Computed values

| Compound | Space group | System | Method | Remark | Result |
|---|---|---|---|---|---|
| trigonal ordered HgS0.5Se0.5 | P3m1 | - | DFT-PBEsol | - | bulk modulus K 54 GPa |
| AlB3P4 | P-43m | neutral B vacancy, 32-atom cell, from the pure elements | PBE+D3(BJ) | doubtful: it includes the strain energy of another functional's geometry | defect formation energy 2.2 eV |
| monoclinic InGa4P3As2 | Cm | (010) facet, thickness t = 4.0 Å | DFT (r2SCAN) | - | electron affinity (EA) 3.6 eV |
| monoclinic ordered MoTe0.5S1.5 | Cm | two-dimensional (2D) nanosheet, 2L | PBE+D3(BJ) | - | mean NN distance 2.450 Å; thickness d from the bottommost to the topmost atom 9.881 Å; average spacing between adjacent layers 6.380 Å |
| WS2 | - | Mo substituting for W in a sheet, 1 in 12 | DFT (r2SCAN) | - | electron affinity (EA) 4.1 eV |
| trigonal ordered Cd0.5Zn0.5S | P3m1 | neutral vacant sulfur site (next to 1 Cd and 3 Zn), supercell size: 36 atoms, reference: pure elements | PET-OMat-S (machine-learned potential) | - | defect formation energy 3.0 eV |
| monoclinic Bi2Sb2S3Te3 | Cm | neutral vacant sulfur site (site 1 of 3), 30-atom host supercell | DFT (LDA) | - | calculated HOMO-LUMO gap 0.037 eV |
| trigonal Si3GeSn2 | P3m1 | (11-20) facet, 8.2 Å thick hydrogen-passivated film | rev-vdW-DF2 | doubtful: it includes the strain energy of another functional's geometry | surface energy referenced to the bulk and molecular H2 0.189 J/m2 |